First-principles data

* In3AuAg (P2/m, No. 10): r²SCAN formation energy -0.10 eV per atom
* TiTl2FCl4 (P4/mmm, No. 123): SevenNet-l3i5 (machine-learned potential) formation energy -1.67 eV per atom
* AuNi3Nb8 (C2/m, No. 12): MACE-MPA-0 (machine-learned potential) formation energy -0.08 eV per atom
* V2TaS4Se2 (P3m1, No. 156): r2SCAN+D3(BJ) (remark: doubtful: it includes the strain energy of another functional's geometry) formation energy -1.01 eV per atom
* Sc2GeBr2 (R-3m, No. 166): rev-vdW-DF2 formation energy -1.52 eV per atom
* WLaSr2O6 (C2/m, No. 12): AM05 (remark: doubtful: it includes the strain energy of another functional's geometry) formation energy -2.92 eV per atom
* Y4AsP2Sb (Imma, No. 74), Imma order with 62% unlike pairs: r²SCAN formation energy -1.68 eV per atom
* C16H11ITe (P1): r2SCAN+D3(BJ) formation energy 0.03 eV per atom
* CdCoO2 (P4/nmm): r²SCAN (remark: not the ground state) formation energy -1.03 eV per atom
* BePb3SSe3 (Cm, No. 8): rSCAN (remark: doubtful: it includes the strain energy of another functional's geometry) formation energy -0.62 eV per atom
* B4P2AsSb (P3m1, No. 156): PET-OMat-S (machine-learned potential) formation energy 0.01 eV per atom
* NiIr2 (P-3m1, No. 164): PET-OMat-S (machine-learned potential) formation energy 0.02 eV per atom
* Cu3Ir2Mo3 (R32, No. 155): GGA-PBEsol formation energy 0.13 eV per atom
* Ge2SeTe (Cm, No. 8): LDA (remark: doubtful: it includes the strain energy of another functional's geometry) formation energy -0.07 eV per atom
* C11H15AgCl2N2O2 (P1, No. 1): rVV10 (remark: doubtful: the cell isn't fully relaxed) formation energy -0.26 eV per atom
* NbTa3C5 (Cm, No. 8): vdW-DF-cx (remark: doubtful: it includes the strain energy of another functional's geometry) formation energy -0.19 eV per atom